First-principles data

Calculations on a Ga vacancy with added 3 H near the interface of SiO2 on the polar faces of GaN (3.3 Å deep in GaN, interface 1, Ga-face (0001) GaN/SiO2) with hybrid DFT (HSE06) (remark: one site in one model; not checked against measurements) yield a binding energy (positive if bound) relative to 3 separate atoms of interstitial H 4.8 Å into the GaN (Fermi level at mid-gap of GaN) of 9.50 eV and a binding energy (positive if bound) relative to 3 separate atoms of interstitial H 4.8 Å into the GaN (Fermi level at the CBM of GaN) of 7.87 eV.